With PBE0@PBE, we obtain for InAlN2 [P3m1] (-4.5% uniaxial strain along [0001]) a computed smallest valence-to-conduction band gap at the same k-point of 3.005 eV. Measurements on Al0.5In0.5N (alloy, wurtzite, P63mc) find an optical gap of 2.56 eV (film, sputtered on sapphire, degenerate n-type 10^20-10^21 cm-3, Burstein-Moss shifted).
With MACE-MPA-0 (machine-learned potential), we obtain for CdZnSn2O6 [No. 146] (+4.5% [11-20]/[0001] shear strain) a strain energy of 1.414 meV/atom and a shear stress τ of 0.795 GPa.
Calculations on NbWTi2O8 [No. 71] with PBEsol yield an electronic DOS in a window of about ±0.4 eV centered on the Fermi energy of 0.514 states/eV per atom.
With PBE, we obtain for InScO3 [No. 12] (+1% biaxial strain parallel to (010)) an effective mass of electrons of 0.41 m_e.
With PBE, we obtain for MgZn4SeTe4 [Imm2] (+1.2% uniaxial strain along [001]) an effective mass of electrons of 0.10 m_e.
Calculations on Pb2GeSe3 [P-3m1] (+3.6% shear strain between [0001] and [1-100]) with PBEsol yield a mean NN distance of 2.905 angstrom, a shortest Pb–neighbor distance in the first coordination shell of 3.001 angstrom and a distance from Pb to its farthest first-shell neighbor of 3.093 angstrom.
With PBE, we obtain for HfTaAlC [No. 164] (P-3m1 site ordering, fraction of unlike pairs = 17%) an electronic DOS in a window of about ±0.4 eV centered on the Fermi energy of 0.317 states/eV per atom.
With PBEsol, we obtain for Zr2TiCrN4 [P2/m] a net spin moment of 0.00 μB per atom.
Calculations on Sn4Ge3Si3 [R3m] with revTPSS yield a computed energy band gap of 0.00 eV.
Calculations on ordered W0.25Mo0.75Te2 [No. 25] (+0.8% biaxial strain parallel to (010)) with LDA yield a computed smallest valence-to-conduction band gap at the same k-point of 0.849 eV.
Calculations on Al2InGaO6 [No. 187] with BLYP (remark: doubtful) yield a reciprocal of the direction-averaged inverse hole effective mass of 1.803 m_e.
With WC, we obtain for TaNbCN [No. 123] (+2.4% biaxial strain parallel to (100)) a computed energy band gap of 0.00 eV.
With PBEsol, we obtain for MnFe2O4 [No. 216] (using the MnAl2O4 cell parameters) an electronic DOS in a window of about ±0.4 eV centered on the Fermi energy of 0.760 states/eV per atom, an electron spin polarization in an energy window around EF of -84.88 % and a largest atomic spin magnetic moment of 3.550 μB. Experiment gives unstrained MnFe2O4 (spinel, Fd-3m) an ordered moment of 4.6 μB (for Mn, 4.2 K, tetrahedral A-site average, about 81% Mn, rest Fe, neutron diffraction).
Calculations on Co2NiPt [No. 139] with PBEsol yield an electronic DOS in a window of about ±0.2 eV centered on the Fermi energy of 1.110 states/eV per atom, an average Fermi velocity of 3.019 10⁵ m/s, an electron spin polarization in an energy window around EF of -68.45 % and a largest atomic spin magnetic moment of 1.732 μB.
Calculations on Mg4Zn3O7 [No. 160] (+1% biaxial strain parallel to (0001)) with mBJ yield a computed energy band gap of 4.14 eV.
With PET-MAD-S 1.6 (machine-learned potential), we obtain for CdHgSeTe [No. 156] a volume of 32.4 Å3/atom.
With MACE-MPA-0 (machine-learned potential), we obtain for Bi2ScAlO6 [R3] (remark: without LO-TO splitting) a highest optical phonon frequency at Γ of 649 cm⁻¹.
With PET-OMat-S (machine-learned potential), we obtain for Co2MoVAs4 [No. 187] a volume of 14.9 Å3/atom.
With PBE, we obtain for Si7C [No. 38] (-3.6% biaxial strain parallel to (001)) a volume of 16.9 Å3/atom.
With PET-OMAD-S (machine-learned potential), we obtain for L12 Pt3Sn [No. 221] (-1.5% biaxial strain parallel to (110)) (remark: without LO-TO splitting) a highest optical phonon frequency at Γ of 180 cm⁻¹.
Calculations on TiNbN2 [P3m1] with LDA yield an a-axis length of 3.145 angstrom, a unit-cell parameter c of 5.653 angstrom, a mass density of 5.787 g/cm³ and a mean NN distance of 1.945 angstrom.
Calculations on LiMgH2 [P4/mmm] (on the lattice of LiZnH2) with r2SCAN yield a mean NN distance of 1.907 angstrom and an average nearest-neighbor distance at the 4-coordinate Mg site of 1.781 angstrom.
Calculations on O3-NaCoO2 (at 5 GPa) with PBE yield a reciprocal of the direction-averaged inverse hole effective mass of 4.329 m_e.
Calculations on CoNi3GeSi3 [No. 6] with SevenNet-l3i5 (machine-learned potential) yield a G_Hill of 43.28 GPa, a Hill-averaged Young's modulus of 119.9 GPa, a Poisson's ratio (Voigt–Reuss–Hill average) of 0.385, a longitudinal wave velocity of the polycrystalline aggregate of 5.934 km/s, a transverse acoustic velocity vT in polycrystalline form of 2.568 km/s and a θD^el of 373.2 K.